Simulation summary

| crystal | space group | method | computed band gap [eV] |
|---|---|---|---|
| AgFe₃O₆ | R3, no. 146 | r2SCAN+U | 0.6 |
| Li₅CuSbAs | Pmma, no. 51 | HSE06 | 0.2 |
| MgCoBO₄ | Imma, no. 74 | r2SCAN+U | 1.9 |
| PdGeI₆ | R3, no. 146 | HSE06 | 0.5 |